We ran DFT-PBEsol on a nanosheet of Re₂SSe₃ (at the lattice parameters of W₂SSe₃) (remark: doubtful) and found that its electron work function is 4.31 eV.

When hafnium(IV) selenide (P3̄m1, No. 164) (at the lattice parameters of HfS₂) is calculated with PBE+D3(BJ), the bulk elastic modulus is 70 GPa.

When YPtSn2 (P4/mmm) is calculated with DFT-PBE, the wavenumber of the lowest-lying optical phonon at the Brillouin zone centre (negative if imaginary) is 32.53 cm^-1.

When Mn₂CuAuSb₂ (Cm, No. 8) (-0.5% axial strain in the [001] direction) is calculated with MACE-MPA-0 (machine-learned potential), the average volume per atom is 20.8 Å³ per atom.

When TiZrHf₂O₈ (P4̄m2, No. 115) (P = 1.5 GPa) is calculated with PET-OMAD-S (machine-learned potential), the average volume per atom is 10.5 Å³ per atom.

We ran DFT-PBE on rock-salt scandium monocarbide (Fm3̄m, No. 225) and found that its C44 is 56.68 GPa, its ν_H is 0.293, its longitudinal sound velocity v_l (polycrystalline) is 8.292 km/s, its polycrystalline shear wave velocity is 4.485 km/s and its θ_D from elastic constants is 637.0 K.

When AlTc₂ (I4/mmm, No. 139) is calculated with DFT (r2SCAN), the calculated bandgap is 0.00 eV.

When tetragonal bismuthyl chloride (+1% axial strain in the [001] direction) is calculated with PBE+D3(BJ), the average Poisson strain is -0.173 %.